DFT results

| formula | space group | case | method | remark | result | measured |
|---|---|---|---|---|---|---|
| cubic perovskite CaMoO3 | Pm-3m | at 3 GPa | DFT-PBEsol | without LO-TO splitting | ω_max(Γ) 735 cm-1 | - |
| Co3Cu2 | P3m1 | +1% biaxial strain in the (0001) plane | DFT-PBEsol | - | net magnetization 1.0 μB/atom | - |
| InGaAl2O6 | No. 146 | under 4 GPa | DFT-PBE | - | ΔV/V0 -1.955 % | - |
| CdHgZnTe3 | No. 156 | under uniaxial strain of +1.6% in the [11-20] direction | Stillinger-Weber (force field) | - | V/N 32 Å3/atom | - |
| Mn2Fe2Co | No. 8 | biaxial ε∥ = +3.6%, (001) plane | MEAM (force field) | - | V/N 12 Å3/atom | - |
| ZnSnO2 | No. 129 | under 4 GPa | rev-vdW-DF2 | doubtful: the gap is so narrow that the bands may be crossed or inverted | theoretical minimum vertical band gap 1.044 eV | - |
| Mn2FePd3 | No. 65 | +1.8% shear deformation between [100] and [001] | DFT (LDA) | - | mean nearest-neighbor separation 2.602 angstrom; distance from iron to the closest atom in its first coordination shell 2.602 angstrom; longest Fe bond length in the first coordination shell 2.676 angstrom | - |
| InGaN2 | No. 156 | P3m1 ordering, 12% unlike pairs | GFN1-xTB (tight binding) | - | V/N 15 Å3/atom | - |
| Ti2NbMoN4 | P3m1 | - | WC | - | DOS within ~0.2 eV of EF 0.644 states/eV per atom | - |
| CsRbPb2I6 | No. 123 | under 4.5 GPa | DFT-PBEsol | - | a-axis lattice constant 5.902 angstrom; length of lattice vector c 11.82 angstrom; mass per unit volume 5.622 g/cm3; mean nearest-neighbor separation 3.188 angstrom; distance from rubidium to the closest atom in its first coordination shell 4.070 angstrom; longest Rb bond length in the first coordination shell 4.173 angstrom | - |
| Al8P3As5 | Pm | -1.2% uniaxial strain along [001] | DFT-PBEsol | doubtful | static εr 11 | - |
| rock-salt KBr | No. 225 | - | DFT-r2SCAN | - | mass per unit volume 2.739 g/cm3; mean nearest-neighbor separation 3.304 angstrom; a-axis lattice constant 6.608 angstrom; average distance from the K site to its 6 nearest neighbors 3.304 angstrom | density 2.75 g/cm³ (cubic, specific gravity), a = 6.57 Å (cubic) |
| InGaS3 | No. 8 | biaxial ε∥ = +1.5%, (010) plane | PET-MAD-S 1.6+D3(BJ) (machine-learned potential) | - | strain energy 3.612 meV/atom; mean biaxial stress (tension positive) 1.768 GPa | - |
| Si | No. 12 | biaxial ε∥ = +0.8%, (001) plane | modified Tersoff (force field) | - | strain energy 1.363 meV/atom; mean biaxial stress (tension positive) 1.303 GPa | - |
| MgCaO2 | No. 166 | biaxial ε∥ = +2%, (11-20) plane | CHGNet 0.3.0 (machine-learned potential) | - | V/N 12 Å3/atom | - |
| V2S3Se | No. 187 | under biaxial strain of +3% in the (0001) plane, other dimensions fixed | PBE+D3(BJ) | - | DOS within ~0.4 eV of EF 0.462 states/eV per atom; spin polarisation of the electronic states near the Fermi level -22.65 %; largest local magnetic moment (spin contribution) 0.848 μ_B; strain energy 18.75 meV/atom; mean biaxial stress (tension positive) 5.831 GPa | - |
| ZrTiO4 | No. 11 | under 9 GPa | DFT-PBEsol | - | electron effective mass m* 1.66 m_0 | - |
| Ga2AlPAs2 | No. 8 | biaxial ε∥ = +1%, (001) plane | PET-OMAD-S (machine-learned potential) | - | V/N 22 Å3/atom | - |
| Cu2PbGeS4 | No. 82 | biaxial ε∥ = -1.2%, (001) plane | DFT-PBEsol | - | V/N 21 Å3/atom | - |
| Fe2PBr | No. 166 | under 6 GPa | DFT-PBEsol | - | ΔV/V0 -4.524 % | - |
| orthorhombic tridymite (SiO2) | No. 20 | under uniaxial strain of +1% in the [010] direction | DFT-PBE | - | strain energy 0.217 meV/atom; uniaxial stress (+ tensile, − compressive) 0.749 GPa | - |
| Cu4ClI3 | No. 8 | under 2 GPa | GLLB-SC | - | electron effective mass m* 0.24 m_0 | - |
| In3Cu5O4 | No. 8 | under 7.5 GPa | PBE+D3(BJ) | doubtful | DOS within ~0.4 eV of EF 0.180 states/eV per atom | - |
| 4H-C | - | - | GW (G₀W₀@PBE) | - | theoretical energy band gap 5.9 eV | C (diamond, Fd-3m): band gap 5.5 eV (298 K) |
| Mn3Pt | No. 194 | under uniaxial strain of +1.5% in the [1-100] direction | revPBE | doubtful | DOS at the Fermi level 0.476 states/eV per atom | - |
| Ge2SeTe | R-3m | - | PET-OMat-S (machine-learned potential) | - | V/N 25 Å3/atom | - |
| TiNb2MoC2 | No. 8 | - | MACE-MPA-0 (machine-learned potential) | - | Hill shear modulus 62.14 GPa; Young's modulus (Voigt–Reuss–Hill average) 170.2 GPa | - |
| Zr4Co2B | No. 227 | - | DFT-PBE | - | V/N 17 Å3/atom | - |
| GaAlSb2 | No. 156 | - | DFT-PBE | - | a-axis lattice constant 4.389 angstrom; length of lattice vector c 7.222 angstrom; mass per unit volume 4.690 g/cm3; mean nearest-neighbor separation 2.691 angstrom | - |
| In2TeS | No. 69 | biaxial ε∥ = +1%, (001) plane | rSCAN | - | theoretical energy band gap 0.2 eV | - |
| Mn3AlC | No. 221 | under 10 GPa | RPBE | - | DOS within ~0.2 eV of EF 0.735 states/eV per atom; spin polarisation of the electronic states near the Fermi level -41.84 %; largest local magnetic moment (spin contribution) 1.338 μ_B | Mn3AlC (perovskite type, Pm-3m) at ambient pressure: ordered moment 1.25 μB (for Mn) |
| CaSrSn2O6 | P4/mmm | at 3 GPa | PET-OMat-S (machine-learned potential) | - | V/N 13 Å3/atom | - |